Calculated properties

Calculations on the band of the Si-O stretch of O bonded to Ru and Si (one mode per cell) at the reacting site before the step O-Ru(C5H5)* + H2O + H2O → O-Ru(OH)* + CpH + H2O (earlier: RuCp2 binds at O-H and loses Cp as CpH) on α-cristobalite SiO2(101) slab bearing 4.9 single silanols (≡Si-OH) per square nanometer of surface (1.6 nm² cell) with r2SCAN+rVV10 (remark: not checked against measurements) yield an infrared intensity (per cell, field normal to the surface) of 260 km/mol.
With HSE06 on r2SCAN+rVV10 geometries, we obtain for orthorhombic (oIII, Pca2_1) HfO2 with 3.12% of its oxygen sites left vacant without charge compensation ((111) film at 0% biaxial strain, Hf32O62 cell, uniform polarization reversal with oxygen crossing the cation planes, through Pbcm) (remark: not checked against measurements) a switching barrier of 183.5 meV per formula unit.
Calculations on Pd_i in gamma-indium monoselenide (No. 160) with DD-RSH-CAM (remark: a lower state may be missing; this method missed its lab check) yield a highest stable charge of 1 e and a lowest stable charge of 0.00 e.
Calculations on an adlayer of CO on Ir(100) (1.19 nm² cell) with RPBE//rev-vdW-DF2 (remark: a forced packing, past saturation) yield a mean adsorption energy per adsorbate (negative if bound) (15.1 per nm²) of -0.90 eV and a mean adsorption energy per adsorbate (negative if bound) (16.8 per nm²) of -0.53 eV.
Calculations on the etch step (*N)2(*NH)Hf(NH2) + HCl(g) → (*N)2(*NH)HfCl + NH3(g) (HCl replacing NH2; Hf in place of the reacting Si atom; the site also has a dative bond to *NH) on β-Si3N4(0001) surface with 6.0 NH2 groups and 6.0 NH groups per nm² (1.50 nm² cell) with r2SCAN+rVV10 yield a zero-point correction to the reaction energy (from the separated reactants to the separated products) of 0.11 eV.
Calculations on Hf on Al's site next to Mg on Al's site in theta-Al2O3 (C2/m) (charge -1, spin 1/2, on the Al site with 6 O at a mean 1.93 Å and the Al site with 6 O at a mean 1.93 Å, about C1 symmetry, nucleus: Al with 6 O at 1.82 to 1.94 Å, 3.04 Å from the atom with the most spin) with DD-PBE0 on HSE06 geometries yield a net spin on the atom (in its Voronoi cell) of 0.010 electrons.
Calculations on polar orthorhombic ZrO2 (space group Pca2_1) with 3.12% of the cations replaced by Ba and 6.25% by Ta (stress-free, one quasi-random Zr29Ta2BaO64 cell, lowest unconstrained path found for polarization reversal in 32 formula units) with r2SCAN+rVV10 yield a volume per cation site (at the transition state) of 34.43 Å³ and a theoretical band gap (at the transition state) of 4.28 eV.
Calculations on Sc_Ru in ruthenium aluminide (No. 221) with RPBE on r2SCAN geometries (remark: not checked against measurements) yield a solution energy (against bulk Sc and bulk Ru) of 0.33 eV.
Calculations on the reaction AlCl3 → AlCl2* + Cl* (dissociative adsorption) on bare Si(100) in the buckled-dimer p(2×2) phase (1.18 nm² cell) with r2SCAN+rVV10 (remark: its k-points omit Γ, so the gap may be too wide; the saddle may be that of another motion) yield a theoretical gap of the thin slab with its surface states (at the transition state) of 0.52 eV.
With DD-RSH-CAM, we obtain for C_Zn in ordered Mg0.25Zn0.75Se (No. 215) (an ordered alloy) an emission width at 300 K (electron capture at charge +2) of 0.50 eV.
With HSE06 on r2SCAN geometries, we obtain for a primary F recoil in aluminum fluoride (α-AlF3 structure, bonded to 2 Al, 176-atom cell at 0 K, kicked along [-0.81 -0.19 1 0.1], 79° from pointing at a bonded neighbour, on a line that passes 0.8 Å from the F atom 3.3 Å ahead, one trajectory after a recoil of 35.7 eV) (remark: not checked against measurements) a potential energy over the perfect crystal's (at the trajectory's highest frame) of 24.80 eV.
Calculations on the band of the bend of OH bonded to Hf (mixed with the bend of OH bonded to two Hf; Hf-O stretch of OH bonded to two Hf; the lower in wavenumber of 2 such; one mode per cell) on amorphous HfO2 slab bearing 6.7 OH per square nanometer of surface (1.2 nm² cell) with DFT (PBEsol) (remark: such values missed their lab check in r2SCAN+rVV10; one small patch, and a learned potential made the glass) yield a harmonic wavenumber of 525 cm-1.
Calculations on gaseous Cu(thd) (name: (2,2,6,6-tetramethyl-3,5-heptanedionato)copper) with G0W0@ωB97X-D3(BJ)//ωB97X-D3(BJ) (remark: not checked against measurements) yield a binding energy of occupied level 19 (counted from the highest, with levels of like energy grouped) of 15.6 eV, a binding energy of occupied level 20 (counted from the highest, with levels of like energy grouped) of 16.0 eV, a binding energy of occupied level 21 (counted from the highest, with levels of like energy grouped) of 16.5 eV, a binding energy of occupied level 22 (counted from the highest, with levels of like energy grouped) of 16.7 eV, a binding energy of occupied level 23 (counted from the highest, with levels of like energy grouped) of 17.5 eV and a binding energy of occupied level 24 (counted from the highest, with levels of like energy grouped) of 19.2 eV.
Calculations on the O atom (of those within 4 Å) whose 1s level changes most at an O vacancy holding one H (charge +1) in amorphous In-Ga-Zn oxide (In:Ga:Zn = 1:1:4) with r2SCAN ΔSCF (remark: not checked against measurements; a learned potential made the glass; without the cell's charged background, about 0.2 eV higher per unit of positive charge; some sites include a lasting rearrangement of the glass) yield a core-level O 1s binding-energy shift (relative to its element's mean in the defect-free film, mean over 18 sites) of 0.28 eV, a core-level O 1s binding-energy shift (relative to its element's mean in the defect-free film, lowest of 18 sites) of -0.80 eV, a core-level O 1s binding-energy shift (relative to its element's mean in the defect-free film, highest of 18 sites) of 0.91 eV, a core-level O 1s binding-energy shift (relative to its element's mean in the defect-free film, mean over the 4 sites where it's bonded to 1 Ga and 3 Zn) of 0.26 eV and a core-level O 1s binding-energy shift (relative to its element's mean in the defect-free film, mean over the 4 sites where it's bonded to 2 In and 2 Zn) of 0.56 eV.
Calculations on an O atom (of a hydroxyl; neighbours Zn at 2.04 Å (which has 4 O), Zn at 2.12 Å (5 O), Zn at 2.34 Å (4 O); H at 0.995 Å; 1.0 Å from the defect) at interstitial H (charge -1; as a hydroxyl; nearest metals Zn at 2.3 Å, Zn at 2.4 Å, Zn at 2.5 Å, Ga at 2.5 Å and Zn at 2.7 Å) in amorphous GaZnO_x (Ga/Zn = 1/5) with DFT (r2SCAN) (remark: not checked against measurements; a learned potential made the glass; metals trap two of the electrons, and in HSE06 such forms are almost never as stable as charge +1; includes a lasting rearrangement of the glass; without the cell's charged background, about 0.2 eV higher per unit of positive charge; with the core hole its sign may differ) yield an initial-state O 1s binding-energy shift (relative to its element's mean in the defect-free film) of 0.10 eV and an initial-state O 1s binding-energy shift (relative to the same atom without the defect) of 0.03 eV.
Calculations on gaseous SnCl2(NMe2) (name: dichloro(dimethylamido)tin) with binary-encounter-Bethe (BEB) theory on G0W0 levels//ωB97X-D3(BJ) (remark: not checked against measurements) yield an electron energy at the peak of the ionization cross section of 66 eV.
With DD-RSH-CAM, we obtain for Na_Zr in ferroelectric orthorhombic zirconia a transition level above valence band (+1/-1) of 1.98 eV and a transition level below conduction band (+1/-1) of 4.50 eV.
With DFT (PBEsol), we obtain for tetragonal (P42/nmc) HfO2 with Ba on 3.12% of the cation sites and Mo on 3.12% of the cation sites (stress-free, one quasi-random Hf30BaMoO64 cell) (remark: the same calculation in r2SCAN+rVV10 missed its lab check) an energy relative to the polar Pca21 phase of 35.0 meV per formula unit.
With DFT (r2SCAN), we obtain for a Ga atom (bonded to 5 O; 3.16 Å from the defect) at an O vacancy holding one H (charge -1; as H on metal; the missing O was bonded to 3 Ga; nearest metals Ga at 1.6 Å, Ga at 1.7 Å, Ga at 2.1 Å, Ga at 3.2 Å and Ga at 3.6 Å) in amorphous GaZnO_x (Ga/Zn = 5/1) (remark: not checked against measurements; a learned potential made the glass; metals trap two of the electrons; without the cell's charged background, about 0.2 eV higher per unit of positive charge; with the core hole its sign may differ) an initial-state Ga 1s binding-energy shift (relative to its element's mean in the defect-free film) of 0.34 eV and an initial-state Ga 1s binding-energy shift (relative to the same atom without the defect) of 0.11 eV.
Calculations on the reaction Co(tmeda)Cl2(g) + 2/3 Al(CH3)3(g) → Co(s) + 2/3 AlCl3(g) + CH3N(CH3)CHCHN(CH3)CH3(g) + 2 CH4(g) (tmeda: tetramethylethylenediamine) with ωB97M(2) with measured sublimation enthalpies (remark: the same calculation in ωB97M-V missed its lab check) yield a reaction enthalpy at 298 K of -0.62 eV.
Calculations on aluminum phosphide (No. 216) (in tension along [111], other stresses relaxed) with DFT (r2SCAN) yield a distance between the Al-P neighbours that the load stretches most (at 0% tensile strain) of 2.370 Å, a distance between the Al-P neighbours that the load stretches most (at 1% tensile strain) of 2.384 Å, a distance between the Al-P neighbours that the load stretches most (at 2.5% tensile strain) of 2.405 Å, a distance between the Al-P neighbours that the load stretches most (at 5% tensile strain) of 2.445 Å, a distance between the Al-P neighbours that the load stretches most (at 7.5% tensile strain) of 2.492 Å and a distance between the Al-P neighbours that the load stretches most (at 10% tensile strain) of 2.547 Å.
With ωB97M-V/SMD//B3LYP-D4, we obtain for the aqueous cleavage of the Zn-O bond of Zn(OH)(H2O)2-OZn(OH)(H2O)2 (a cluster model of an oxide of In, Ga, Zn or Sn, such as IGZO or ITO) by HF2⁻ with NH4⁺ (3 further explicit waters, etchant at 1 mol/L, its parts already together, a path on which the metal first binds the new group) (remark: this method missed its lab check; includes the metal's uptake of water; the metal may hold too few waters; forms with a further bridge, which can be much lower, were left out) a Gibbs energy of the reactant complex relative to the separated reactants (25 °C) of -36.1 kJ/mol, a Gibbs energy of the first transition state relative to the separated reactants (Zn-F forms, 25 °C) of -21.9 kJ/mol, a Gibbs energy of the second transition state relative to the separated reactants (Zn-O breaks, 25 °C) of -11.2 kJ/mol and a Gibbs energy of the product complex relative to the separated reactants (25 °C) of -36.2 kJ/mol.
Calculations on random substitution of rhodium by iodine in rhodium (No. 225) (5.8 per 100 lattice sites) with DFT (PBEsol) yield a root-mean-square displacement of the atoms from their lattice sites of 0.08 Å and a largest principal strain against the perfect crystal at equal volume (in any cell, uncertain by up to 2 points) of 0.2 %.
With harmonic transition-state theory on rev-vdW-DF2, we obtain for the reaction Si2H6* → 2 SiH3* on Si-terminated tetragonal MoSi2(112) precovered with 1.8 C6H6 per nm² (1.65 nm² cell) (remark: this method missed its lab check on clean surfaces' barriers; an adsorbed state may be short-lived) a log10 of the backward rate constant in s⁻¹ (300 °C, per site at unit coverages) of -2.7.
Calculations on an unsupported (0001) film with a thickness of 1.3 nm, made of tantalum nitride (No. 187) (9 atomic layers, both faces Ta-terminated, with 6.7 O atoms/nm² adsorbed in an ordered layer on the top face, 300 K, current along [11-20]) with DFT (r2SCAN) (remark: not checked against measurements; a slightly lower magnetic state may exist) yield a ballistic conductance per width (Fermi level shifted by -0.2 eV) of 9.16 G₀/nm, a ballistic conductance per width (Fermi level shifted by -0.1 eV) of 8.97 G₀/nm, a ballistic conductance per width (Fermi level shifted by +0.1 eV) of 6.76 G₀/nm and a ballistic conductance per width (Fermi level shifted by +0.2 eV) of 5.58 G₀/nm.
Calculations on the Mg_C–N_C pair in cubic diamond (carbon) (charge 0, Cs but nearly C3v symmetry, atom: the defect's N, with 3 C and 1 Mg as neighbours) with RPBE at r2SCAN's lattice yield a single-atom (Einstein) wavenumber (stiffest axis, with all other atoms held) of 946 cm-1.
Calculations on the Ge_Al–v_N pair in wurtzite aluminum nitride (No. 186) (net spin 1 μB at charge -1 and 0 μB at charge -2, in a metastable form at charge -2) with hybrid DFT (HSE06) (remark: one charge is never the lowest (negative U)) yield a mass-weighted displacement ΔQ between the charge states (-1/-2) of 2.98 amu^½ Å and a largest displacement of an atom between the charge states (-1/-2) of 0.25 Å.
Calculations on a surface Cu atom (bonded to 9 Cu, and to Ti of the adsorbate; level with the adsorbate-free surface's top heavy atom; Cu-Cu 2.48 to 2.56 Å, Cu-adsorbate Ti 3.09 Å; one of 2 alike) beside the adsorbed product of the step Ti(NMe2)3* → Ti(NMe2)2* + NMe2* (earlier: Ti(NMe2)4 dissociates at its bond to NMe2) on uncovered (111) face of copper (coverage 1.14 per nm²) with PBEsol ΔSCF on r2SCAN+rVV10 geometries (remark: its lab check passed, but had no case like this; the product may have lower forms) yield a core-level Cu 2p3/2 binding energy (from the Fermi level, calibrated to one measured line) of 932.53 eV and a core-level Cu 2p3/2 binding-energy shift (relative to the substrate's own line) of -0.28 eV.
With DFT (r2SCAN), we obtain for the 3C polytype of SiC (F-43m) with lead substituting for 6.25% of the carbon at a dopant density of 3.0×10²¹ cm⁻³ (periodic array of neutral dopants, at the undoped r2SCAN lattice, site symmetry -43m) (remark: not checked against measurements) a mean nearest-neighbor distance of Pb of 2.301 Å, a displacement of Pb from the lattice site of 0.00 Å and a mean nearest-neighbor distance of the replaced atom in the undoped host of 1.887 Å.
Calculations on an unsupported (101) film with a thickness of 1.12 nm, made of copper dialuminide (No. 140) (18 atomic layers, both faces Al-terminated and cut 0.34 Å above the next Cu layer, with 4.3 N atoms/nm² adsorbed in an ordered layer on the top face) with PBEsol on rescaled r2SCAN geometries (remark: this method missed its lab check on elements' work functions; partly reconstructed from the ideal cut) yield a work function (mean of the top and bottom faces) of 4.43 eV.
With r2SCAN+rVV10, we obtain for TiO2 (α-PbO2 prototype, 16 f.u.) with 1 Sc-for-Ti and 1 Sb-for-Ti substitutions (lowest arrangement found, stress-free, space group P1) (remark: not checked against measurements; the α-PbO2-type cell's phonons weren't tested) a mean bond length of Ti of 1.940 Å, an effective coordination number of Ti of 5.5, a mean bond length of Sb of 1.984 Å, an effective coordination number of Sb of 6, a mean bond length of Sc of 2.076 Å and an effective coordination number of Sc of 5.9.
Calculations on a Hf atom (bonded to 5 O at 2.08 to 2.17 Å and 1 W at 3.18 Å; 4.3 Å from the defect's centre; 3.0 Å into the monoclinic HfO2(010) from the electrode's outer plane) at C on O's site (1.4 Å outside the electrode's outer plane) in a stack of monoclinic HfO2(010) film contacted on both sides by W(110) with PBEsol ΔSCF on r2SCAN geometries (remark: atoms' shifts narrowly missed their lab check; one small model of the interface; atoms move off their sites; without the defect, a final state screened by an electron from the metal, up to 1 eV under the poorly screened one; a final state screened by an electron from the metal, up to 1 eV under the poorly screened one; the frozen core made Hf's shifts 21% too large in test molecules) yield a core-level Hf 4f binding-energy shift (relative to the same atom without the defect) of 0.00 eV, an initial-state part of the Hf 4f shift (relative to the same atom without the defect) of 0.37 eV and a final-state (screening) part of the Hf 4f shift (relative to the same atom without the defect) of -0.37 eV.